* near-interfacial V_O with a neighboring 2 O → 2 N substitution in the a-SiO₂/a-InGaZnO₄ stack (model 2), in the amorphous InGaZnO₄, 6.6 Å away from interface 1: HISS (remark: one site in one model; the glass itself may hold the carrier; the defect moves or rebonds away from this site; includes a wider rearrangement of the stack; an unsure charge correction; the same calculation in HSE06 missed its lab check) (+4/+2) charge transition level above the VBM of amorphous InGaZnO₄ 2.56 eV